First-principles data

At the r²SCAN+rVV10 on rev-vdW-DF2 geometries level, an ordered monolayer of the carboxylic acid C7HF5O2 (R-COOH → RCOO* + ½ H2, R = pentafluorophenyl) on bare Ir(111) (3.93 molecules per nm², 2 per cell) (remark: not checked against measurements; a thicker slab probably binds a little more strongly) shows a monolayer formation energy per molecule from the uncoated substrate and the vapor (negative values favorable) of -1.54 eV.